Calculated properties

According to r2SCAN, Ag diffusion along the Σ5(310)[001] STGB in fcc Cu (remark: this method missed its lab check) has a migration barrier of the pair of substitutional Ag and a vacancy on Cu sites (along [001]) of 1.16 eV and a migration barrier of the pair of substitutional Ag and a vacancy on Cu sites (along [1-30]) of 1.27 eV.